Computed values

DD-PBE0 on HSE06 geometries run on wurtzite AlN (space group P6_3mc, #186), Y–N complex (Y_Al–N_i), charge 0, spin 1/2, about Cs symmetry, nucleus: N with 1 N at 1.34 Å, 2 Al at 1.79 to 1.91 Å and 1 Y at 2.29 Å, part of the defect and with the most spin, mean of 2 alike finished: isotropic ¹⁴N hyperfine coupling a = 11.2 MHz, axial ¹⁴N hyperfine coupling b (A∥ = a + 2b) = 21.1 MHz, quadrupole coupling eQVzz/h of ¹⁴N = -4.29 MHz, net spin on the atom (in its Voronoi cell) = 0.397 electrons
DD-PBE0 on HSE06 geometries run on h-BN (space group P6_3/mmc, #194), Be–vacancy complex (Be_B–V_B), at the measured lattice, charge -1, spin 1/2, about C1 symmetry, nucleus: N with 1 B at 1.44 Å, 1 N at 1.59 Å and 1 Be at 1.75 Å, 2.66 Å from the atom with the most spin finished: isotropic ¹⁴N hyperfine coupling a = 15.4 MHz, axial ¹⁴N hyperfine coupling b (A∥ = a + 2b) = 1.99 MHz, quadrupole coupling eQVzz/h of ¹⁴N = 7.02 MHz, net spin on the atom (in its Voronoi cell) = 0.036 electrons
PBEsol on HSE06 geometries run on wurtzite GaN, S–vacancy complex (S_N–V_Ga), charge -1, spin 1/2, about C1 symmetry, nucleus: N with 3 Ga at 1.93 to 1.94 Å, with the most spin finished: isotropic ¹⁴N hyperfine coupling a = 22.2 MHz, axial ¹⁴N hyperfine coupling b (A∥ = a + 2b) = 27.7 MHz, quadrupole coupling eQVzz/h of ¹⁴N = 2.06 MHz, net spin on the atom (in its Voronoi cell) = 0.608 electrons
HSE06 hybrid DFT run on β-Si3N4 (space group P63/m), Pd on Si's site, charge -2, spin 1, about Cs symmetry, nucleus: N with 2 Si at 1.62 to 1.64 Å and 1 Pd at 2.03 Å, 2.03 Å from the atom with the most spin, mean of 2 alike finished: isotropic ¹⁴N hyperfine coupling a = 4.47 MHz, axial ¹⁴N hyperfine coupling b (A∥ = a + 2b) = 1.60 MHz, quadrupole coupling eQVzz/h of ¹⁴N = -1.34 MHz, field-gradient asymmetry η = 0.40, net spin on the atom (in its Voronoi cell) = 0.099 electrons, net s spin on the atom (in its PAW sphere) = 0.004 electrons
PBEsol on HSE06 geometries run on sinoite (Si2N2O), B–F complex (B_Si–F_O), charge -1, spin 1/2, about C1 symmetry, nucleus: N with 3 Si at 1.69 to 1.79 Å, 1.79 Å from the atom with the most spin (remark: this charge is never the stable one) finished: isotropic ¹⁴N hyperfine coupling a = 10.9 MHz, axial ¹⁴N hyperfine coupling b (A∥ = a + 2b) = 1.22 MHz, quadrupole coupling eQVzz/h of ¹⁴N = -2.04 MHz, net spin on the atom (in its Voronoi cell) = 0.028 electrons